DFT results

compound; system; theory; remark; result
Ge(100)-(2×1), with one H on each dimer atom; reaction Ge-H* + BCl3 → Ge-BCl2* + HCl (ligand exchange on a hydrogen-ended surface), 1.28 nm² cell; transition-state theory on HSE06-D3(BJ)//r2SCAN+rVV10; not checked against measurements; "log10 of the rate constant in s⁻¹ from the adsorbed state at 300 °C 1.4; log10 of the rate constant in s⁻¹ from the adsorbed state at 400 °C 3.2"
an isolated pair of neutral Se and Zr atoms; lowest electronic state found, relative to the separate atoms; scalar-relativistic ωB97M-V; not checked against measurements; "interatomic potential energy U(r) at r = 1.3 Å 48.50 eV; interatomic potential energy U(r) at r = 1.4 Å 31.45 eV; interatomic potential energy U(r) at r = 1.5 Å 19.18 eV; interatomic potential energy U(r) at r = 1.6 Å 10.56 eV; interatomic potential energy U(r) at r = 1.8 Å 0.851 eV; interatomic potential energy U(r) at r = 2 Å -3.225 eV"
InGaZnO₄ quenched into the amorphous state at 270 K ps⁻¹; "Ga atom (bonded to 5 O; 3.68 Å from the defect) at interstitial H (charge +1; as a hydroxyl; nearest metals Zn at 2.3 Å, In at 2.6 Å, Ga at 2.6 Å, Zn at 2.7 Å and In at 3.0 Å)"; LAK on r2SCAN geometries; "such values missed their lab check; a learned potential made the glass"; C_Q (e²qQ/h) of ⁷¹Ga -9.6 MHz
amorphous In-Ga-Zn-O (In:Ga:Zn = 1:4:1); "O atom (neighbours Ga at 1.81 Å (which has 3 O), Ga at 1.88 Å (4 O), In at 2.19 Å (5 O); 2.78 Å from the defect) at an O vacancy (charge +1; the missing O was bonded to 3 Ga; nearest metals Ga at 1.7 Å, Ga at 2.1 Å, Ga at 2.4 Å, Ga at 3.4 Å and In at 3.6 Å)"; DFT-r2SCAN; "a learned potential made the glass; this form is never the stable one in HSE06"; "s-orbital spin population in the atom's PAW sphere 0.005 electrons; p-projected spin density integrated over the atomic PAW sphere 0.067 electrons"
(101)-oriented α-cristobalite SiO₂ with a single-silanol surface concentration of 4.9 × 10¹⁴ cm⁻²; "C atom (in C12H31AlN3; bonded to 2 H, N and C; C-N 1.45 Å, C-C 1.53 Å; one of 4 alike) of reacted Al(NEt2)3 (turned into C12H31AlN3 (with H from the slab, on O)), coverage = 0.61/nm2"; r2SCAN ΔSCF on r2SCAN+rVV10 geometries; "not checked against measurements; other products may be lower"; "core-level C 1s binding-energy shift (relative to C bonded to 2 H, N and C in gaseous Al(NEt2)3) 0.13 eV; initial-state part of the C 1s shift (relative to C bonded to 2 H, N and C in gaseous Al(NEt2)3) 0.65 eV; final-state (screening) part of the C 1s shift (relative to C bonded to 2 H, N and C in gaseous Al(NEt2)3) -0.52 eV"
Be-doped wurtzite ZnO with Be on 33.3% of cation sites; zero stress, single Zn₃₂Be₁₆O₄₈ SQS, monodomain state; r2SCAN+rVV10; not checked against measurements; "piezoelectric tensor component e33 1.04 C/m²; piezoelectric tensor component e31 -0.55 C/m²; piezoelectric tensor component e15 -0.40 C/m²; effective piezoelectric stress coefficient e31,f of a clamped film -1.02 C/m²"
S at the Σ5 (210)[001] symmetric tilt grain boundary of Ir (fcc); substitutional at Ir site, 1.21 solute atoms/nm²; PBEsol + spin-orbit coupling + Landauer transport; "the same calculation in r2SCAN missed its lab check on pure metals' clean boundaries; may not be converged"; "solute-induced increase in specific grain boundary resistance 0.088 fΩ m²; areal resistance 0.584 fΩ m²; average electron reflection coefficient 53.3 %; Landauer conductance per unit area 0.9128 ×10¹⁵ S/m²"
wurtzite AlN with Y on 50% of the cation sites; stress-free, one quasi-random Al24Y24N48 cell, single domain; DFT (LDA); not checked against measurements; "piezoelectric tensor component e33 2.86 C/m²; piezoelectric tensor component e31 -0.78 C/m²; piezoelectric tensor component e15 -0.29 C/m²; effective piezoelectric stress coefficient e31,f of a clamped film -2.78 C/m²"
the reaction COH* → OH* + C* on Al-terminated Al3Ta(110); -; RPBE//rev-vdW-DF2; -; reaction barrier measured from the adsorbed reactant 0.52 eV
water-solvated Si(OH)₃-CH₂SiH₃; starting species, no attack yet on the dash-marked bond; B3LYP-D4/C-PCM; -; Si–C(leaving group) distance 1.842 Å
rock salt ZnO with Sr on 16.7% of the cation sites; stress-free, one quasi-random Zn40Sr8O48 cell; DFT (LDA); not checked against measurements; lattice parameter a 4.421 Å
gas-phase reaction Ti(iPr)Cl3 → TiCl3 + iPr; -; a collision-limit estimate on ωB97M(2)//PBE0-D3(BJ); not checked against measurements; "log10(k∞,max/s⁻¹) at 200 °C -3.5; log10(k∞,max/s⁻¹) at 300 °C 0.5; log10(k∞,max/s⁻¹) at 400 °C 3.2"
(La, Sc) co-substituted perovskite SrTiO₃ (4 La on Sr sites and 4 Sc on Ti sites per 8 formula units); one special quasirandom structure, stress-free geometry, space group P1, pseudocubic a ≤ b ≤ c, mechanically clamped single domain at 0 K; r2SCAN+rVV10 with PBEsol's Born charges and ε∞; "this method missed its lab check; the cell is polar, so this may be a frozen ferroelectric's response; omits the quantum motion that keeps real SrTiO3 non-polar"; "minimum principal static relative permittivity 46.8; intermediate principal value of the static permittivity tensor 46.9; static relative permittivity ε_r (maximum principal value) 60.2"
amorphous In-Ga-Zn-O (In:Ga:Zn = 2:1:1); "In atom (bonded to 5 O; 3.81 Å from the defect) at an O vacancy (charge +2; the missing O was bonded to 3 In and 1 Zn; nearest metals In at 2.4 Å, Zn at 2.5 Å, In at 2.6 Å, In at 2.6 Å and In at 3.4 Å)"; DFT-r2SCAN; "such values missed their lab check, which had only other elements; a learned potential made the glass"; "¹¹⁵In nuclear quadrupole coupling constant (C_Q) -180 MHz; η_Q 0.86"
adsorbed cyclo-CH₂CH₂CH₂CH₂CH₂CH₂CH₂CH₂ on the (111) surface of rhodium; -; rev-vdW-DF2; this method missed its lab check; "E_ads (negative if bound) -0.86 eV; formation energy relative to CH₄(g) and H₂(g) 4.60 eV"
gaseous GaMe2(iPr)⁻; doublet, anion of: isopropyldimethylgallium; ωB97X-D3(BJ); the ion is at best metastable; "distance from the Ga centre to the nearest ligand C atom 2.038 Å; longest center-to-ligand Ga–C distance 2.046 Å; narrowest C–Ga–C angle 109 degrees; widest C–Ga–C angle 110 degrees"